Computed values

Cu (No. 225), O atom adsorption on the (100) surface, unreconstructed, with the step along [011], on the vicinal (9 -1 1) surface with terraces 11.4 Å wide, one O per 7.6 Å of step, with O at the step, bonded to 2 Cu of the step's edge and 2 Cu of the terrace by r2SCAN+rVV10 on rescaled PBEsol geometries (remark: not checked against measurements; sensitive to the k-mesh) → energy relative to the most stable terrace site 0.00 eV